With r²SCAN, we obtain for a neutral Al vacancy (next to 4 Al and 12 Fe) in ScFe8Al3 [P3m1] (36-atom cell, from the pure elements) a formation energy of 3.0 eV.
With GGA-PBEsol, we obtain for neutral La_i in tetragonal LaAu6Si2 [P4/mmm, #123] (pure-element reservoirs, 36-atom supercell) (remark: doubtful: the cell, or its vacuum, may be too small for this result) a formation energy of 2.3 eV.
With GGA-PBEsol, we obtain for a neutral C vacancy (next to 4 Ta and 1 Ti) in Ta3TiC3Si [Cm] (24-atom cell, from the pure elements) a formation energy of 1.7 eV.
With GGA-PBEsol, we obtain for a neutral Ge-on-Al antisite (site 3 of 3) in Al5Ge [Cmmm] (36-atom cell, Al-rich) a formation energy of 0.0 eV.
With r²SCAN, we obtain for neutral Vac_Ca in cubic CaYAgCu [F-43m, #216] (pure-element reservoirs, 32-atom supercell) a formation energy of 2.1 eV.
With MS0, we obtain for a neutral Ag-on-Pd antisite (site 1 of 4) in FePd9Ag2 [P4/mmm] (24-atom cell, from the pure elements) (remark: doubtful: it includes the strain energy of another functional's geometry) a formation energy of 0.5 eV.
Calculations on neutral Vac_Ir (4-fold site) in tetragonal Y2Ir3PtSi4 [P-4m2, #115] (pure-element reservoirs, 30-atom supercell) with r²SCAN yield a formation energy of 2.1 eV.
With GGA-PBEsol, we obtain for neutral Va_C (next to 1 Mo, 4 Ti and 1 V) in rhombohedral Ti6VMoC4 [R3m, #160] (pure-element reservoirs, 24-atom supercell) a formation energy of 2.6 eV.
Calculations on a neutral Al-on-Cu antisite in CuCdAlS3 [Cm] (36-atom cell, from the pure elements) with HSE (remark: doubtful: it includes the strain energy of another functional's geometry) yield a formation energy of 2.8 eV.
Calculations on neutral Zr_Ni in tetragonal ZrNiGe2 [P4/nmm, #129] (pure-element reservoirs, 32-atom supercell) with GGA-PBEsol yield a formation energy of 1.1 eV.
Calculations on neutral Vac_O in tetragonal ScCu2O4 [I41/a, #88] (pure-element reservoirs, 28-atom supercell) with r²SCAN yield a formation energy of 2.0 eV.
With r²SCAN, we obtain for neutral Vac_Ru (site 5 of 5) in monoclinic Ru5Rh [C2/m, #12] (Rh-rich environment, 36 atoms per supercell) a formation energy of 2.9 eV.
With optB88-vdW, we obtain for neutral Zr_i in trigonal ordered Hf0.5Zr0.5C [P-3m1, #164] (pure-element reservoirs, 36-atom supercell) (remark: doubtful: it includes the strain energy of another functional's geometry) a formation energy of 9.1 eV.
Calculations on neutral Vac_O (5-fold site) in rhombohedral LaBiRu2O6 [R3, #146] (pure-element reservoirs, 30-atom supercell) with HSE (remark: doubtful: it includes the strain energy of another functional's geometry) yield a formation energy of 3.7 eV.
With HSE, we obtain for neutral Vac_Ni (12-fold site) in hexagonal LaNi6Si4 [P-6m2, #187] (pure-element reservoirs, 33-atom supercell) (remark: doubtful: it includes the strain energy of another functional's geometry) a formation energy of 1.6 eV.
With r²SCAN, we obtain for neutral Vac_Y (next to 3 Si and 3 Te) in triclinic Y6Si2AsTe3 [P-1, #2] (pure-element reservoirs, 36-atom supercell) a formation energy of 4.5 eV.
Calculations on neutral Ni_Fe in orthorhombic Fe2Pt3Ni3 [Pmmm, #47] (pure-element reservoirs, 32-atom supercell) with r²SCAN yield a formation energy of 0.7 eV.
With optB88-vdW, we obtain for neutral P_i in trigonal In2AlPAs2 [P-3m1, #164] (pure-element reservoirs, 24-atom supercell) (remark: doubtful: it includes the strain energy of another functional's geometry) a formation energy of 1.2 eV.
Calculations on neutral B_i in hexagonal Mg3BN3 [P63/m, #176] (pure-element reservoirs, 28-atom supercell) with rMS-RPBEl yield a formation energy of 3.9 eV.
With r2SCAN+SOC, we obtain for neutral Vac_Ag in orthorhombic Y5Pd2Ag [Fmmm, #69] (pure-element reservoirs, 32-atom supercell) (remark: doubtful: it includes the strain energy of another functional's geometry) a formation energy of 1.6 eV.
With MACE-MPA-0 (machine-learned potential), we obtain for a neutral H interstitial in Ta2O5 [Cmcm] (42-atom cell, O-rich) a formation energy of -1.2 eV.
Calculations on a neutral Hg vacancy in MgHgS2 [I-42d] (40-atom cell, from the pure elements) with HSE (remark: doubtful: it includes the strain energy of another functional's geometry) yield a formation energy of 4.3 eV.
With r²SCAN, we obtain for neutral Vac_I (5-fold site) in tetragonal Rb2TeI6 (pure-element reservoirs, 36-atom supercell) a formation energy of 1.3 eV.
Calculations on neutral Vac_Zn in tetragonal La2ZnO2 [I4/mmm, #139] (pure-element reservoirs, 25-atom supercell) with GGA-PBEsol yield a formation energy of 0.2 eV.
With r²SCAN, we obtain for neutral Vac_Ba in tetragonal BaZrIr [P4/nmm, #129] (pure-element reservoirs, 24-atom supercell) a formation energy of 1.4 eV.
Calculations on neutral Pt_Ge (3-fold site) in orthorhombic La3Pt2Pd2Ge4 [Immm, #71] (pure-element reservoirs, 33-atom supercell) with SevenNet-0 (machine-learned potential) yield a formation energy of 0.1 eV.
With LDA, we obtain for a neutral Hf vacancy in Hf2Zr2CN3 [R-3m] (32-atom cell, from the pure elements) (remark: doubtful: it includes the strain energy of another functional's geometry) a formation energy of 3.7 eV.
Calculations on neutral Sb_P (next to 6 Ti) in trigonal ZrTi3Sb2P2 [P3m1, #156] (pure-element reservoirs, 32-atom supercell) with r²SCAN yield a formation energy of 2.3 eV.
Calculations on neutral Zr_Al in hexagonal Zr6RhAl2 [P-62m, #189] (pure-element reservoirs, 27-atom supercell) with HSE (remark: doubtful: it includes the strain energy of another functional's geometry) yield a formation energy of 1.4 eV.
Calculations on neutral O_i in monoclinic FeAg2CuO4 [P2/m, #10] (pure-element reservoirs, 32-atom supercell) with r²SCAN (remark: doubtful) yield a formation energy of 2.0 eV.
With GGA-PBEsol, we obtain for neutral Vac_Pd (site 4 of 4) in tetragonal Pd9CuIn2 [P4/mmm, #123] (pure-element reservoirs, 24-atom supercell) a formation energy of 1.2 eV.
Calculations on neutral Al_Mg in trigonal Mg3Y3Zn2Al [P31m, #157] (pure-element reservoirs, 27-atom supercell) with PET-OMAD-S (machine-learned potential) (remark: doubtful: it relaxed to a cell whose proportions differ from the given one's by over 8%) yield a formation energy of -0.5 eV.